the reaction Rh(C2H4)2(Cp)* → Rh(C2H4)2* + (Cp)* on Rh(111) precovered with 1.9 (Cp) per nm² (1.57 nm² cell) was studied in RPBE//rev-vdW-DF2 (remark: any barrier to entering the layer is left out; only an estimate, as no saddle converged), where its transition-state energy referenced to the vapour-phase reactant equals 1.77 eV.
The recoil ejection of SiCl from the surface of β-Si3N4(0001) with a density of 6.0 nm⁻² Cl and 6.0 nm⁻² NH (SiCl launched outward along the surface normal with 33.22 eV, all its atoms at one velocity, 3 Si-N surface bonds, Si 1.80 Å below the highest atom, 1.50 nm² cell at 0 K, single run, the outgoing fragment being the kicked atoms with any ligands still hanging on, minus any that broke away) was studied in r²SCAN molecular dynamics, where its largest surface-ward force on the departing fragment equals 9.02 eV/Å and its rise of the departing fragment at the greatest force equals 1.04 Å.
A free-standing 0.68 nm thick (111) film of Pt (space group Fm-3m) (3 atomic layers, with 7.5 F atoms/nm² adsorbed in an ordered layer on the top face, 300 K, current along [1-21]) was studied in RPBE on rescaled PBEsol geometries (remark: not checked against measurements), where its ballistic conductance normalised to width equals 14.0 G₀/nm, its ballistic conductance per unit cross-sectional area equals 1.57 ×10¹⁵ S/m², its specific ballistic conductance (G/A) divided by its bulk value equals 0.769, its (σ/τ)/(σ/τ)_bulk at equal constant τ equals 0.631 and its ballistic conductance ratio G/G_clean (same crystallographic direction) equals 0.915.
An H atom (neighbours Zn at 1.65 Å (which has 4 O); nearest O at 2.48 and 2.65 Å; H at 1.49 Å) at two interstitial H from a split H2 (charge 0; as one H on metal and a hydroxyl; the metals nearest to either H are Zn at 1.6 Å, Zn at 2.4 Å, In at 2.5 Å, Zn at 2.6 Å and In at 2.7 Å) in non-crystalline In-Zn oxide of metal composition In:Zn = 2:1 was studied in HSE06 on r²SCAN geometries (remark: such values missed their lab check, which had only other elements; a learned potential made the glass), where its NQCC C_Q for ²H equals 0.043 MHz and its asymmetry parameter η of the electric field gradient tensor equals 0.36.